Calculated properties

| compound | method | remark | log10 of the desorption rate constant in s⁻¹ at 200 °C | log10 of the desorption rate constant in s⁻¹ at 300 °C | log10 of the desorption rate constant in s⁻¹ at 400 °C |
|---|---|---|---|---|---|
| Pt(CH₃)₂(CO)₂ on the Si-terminated PtSi(011) surface (axes b < a < c) | detailed balance with unit sticking on r2SCAN+rVV10//rev-vdW-DF2 | the same calculation in rev-vdW-DF2 missed its lab check on binding energies | 0.9 | 3.8 | 5.8 |